Calculated properties

CsPbI₂Br perovskite (P4/mmm) by r2SCAN meta-GGA (remark: doubtful: the cell and its end members may not have kept one structure) → enthalpy of mixing ΔH_mix from the Pm3̄m end members CsPbBr₃ and CsPbI₃ 2.609 meV/atom
hexagonal SrCu₅ (P6/mmm), neutral Cu monovacancy (VCu) (6-fold site), 36-atom supercell at +3% (0001) epitaxial strain by revPBE+D3(BJ) → density of states N(E) averaged over approximately EF ± 0.4 eV 0.403 states/eV per atom
Bi4Sb2Te5Se (P3m1), neutral Sb-on-Bi antisite (site 3 of 4), 36-atom cell, from the pure elements by PBE+D3(BJ) → defect formation energy 0.29 eV
trigonal HfZr₂N₃ (P3̄m1) by DFT (PBEsol) → atomic volume 11.7 A^3/atom
tetragonal In₆AlGaSe₈ (P4̄2m) by DFT (PBEsol) → atomic volume 25.6 A^3/atom
ordered MoSe₁.₂₅S₀.₇₅, sheet by DFT (PBEsol) (remark: doubtful) → ionisation energy 5.46 eV
3R-CaSi₂(101̄1) slab (R3̄m), 12.9 Å thick layer by r2SCAN meta-GGA (remark: doubtful: it includes the strain energy of another functional's geometry) → E_surf 1.06 J/m2
rhombohedral ScGaAlInO₆ (R3), Zn on the Al site (ZnAl), 1 out of 4 by DFT (PBE) → total spin magnetic moment of the cell 1 μ_B, largest local spin magnetic moment μ_spin 0.144 μ_B
hexagonal MoPI (P6₃mc), Se on the I site (SeI), 1 out of 8 by DFT-LDA → density of states N(E) averaged over approximately EF ± 0.4 eV 0.300 states/eV per atom
HfSiO4 (Cmmm), (010) surface, 6.6 Å film by DFT (PBEsol) → ionisation energy 7.30 eV
CsCl-type RuAl(110) slab, 8.5 Å thick layer by DFT (PBE) → nearest-neighbor distance averaged over all atoms 2.588 Å, film thickness t from the outermost nuclear positions 6.339 Å, shortest nearest-neighbor distance 2.582 Å
monoclinic Ge₉Si₅ (Cm), neutral Si antisite on the Ge site (SiGe) (site 7 of 9), Ge-rich limit, 42-atom supercell by PET-OMat-S (machine-learned potential) → defect formation energy -0.07 eV